DFT results

Formula	System	Theory	Remark	Vacuum level at the polarization's positive face minus that at its negative face [eV]
unsupported (001) nanosheet comprising 3 cationic layers of orthorhombic Pca21-Hf0.5Zr0.5O2	polar axis c, Hf and Zr in alternate planes, with 2 H2O taken up on each face and 1 × (H⁺ taken off on the positive face and H⁺ added on the negative face) per 26 Å² cell	LDA on r²SCAN+rVV10 geometries	not checked against measurements; sensitive to the arrangement of H	0.44
unsupported (011) nanosheet comprising 8 cationic layers of orthorhombic Pca21-ZrO2	polar axis c, with 5 H2O taken up on each face per 38 Å² cell	LDA on r²SCAN+rVV10 geometries	not checked against measurements; some molecules are loosely bound and turn easily; sensitive to the arrangement of H	-1.92
a free-standing (101) film of 8 cation layers cut from polar orthorhombic (Pca21) HfO2	polar axis c, 1×2 cell, with 3 × (OH⁻ added on the positive face and H⁺ added on the negative face) per 73 Å² cell	LDA on r²SCAN+rVV10 geometries	not checked against measurements; sensitive to the arrangement of H	0.78
freestanding ZnO thin film with (0001) orientation and 6 cation layers derived from the wurtzite structure (P63mc)	2×2 cell, with 2 × (F⁻ added on the positive face and H⁺ added on the negative face) per 36 Å² cell	r²SCAN+rVV10	not checked against measurements; sensitive to the arrangement of H	2.09
a free-standing (0001) film of 3 cation layers cut from wurtzite (P63mc) AlN	2×2 cell, with 3 × (F⁻ added on the positive face and H⁺ added on the negative face) per 33 Å² cell	HSE06 on r²SCAN+rVV10 geometries	not checked against measurements; sensitive to the arrangement of H	4.82